We ran r²SCAN on an O atom (bonded to 1 In and 2 Ga; 3.27 Å from the defect) at interstitial H (charge -1; as a hydroxyl; nearest metals Ga at 2.4 Å, Zn at 2.5 Å, In at 3.1 Å, Ga at 3.4 Å and Zn at 3.6 Å) in a-InGaZnO₄ (low density, 5.53 g/cc) (remark: not checked against measurements; a learned potential made the glass; metals trap two of the electrons, and in HSE06 such forms are almost never as stable as charge +1; includes a lasting rearrangement of the glass; without the cell's charged background, about 0.2 eV higher per unit of positive charge; with the core hole its sign may differ) and found that its O 1s BE shift (initial state only) vs. mean O BE of the defect-free film is 0.30 eV and its O 1s BE shift (initial state only, same atom, defective minus pristine) is 0.74 eV.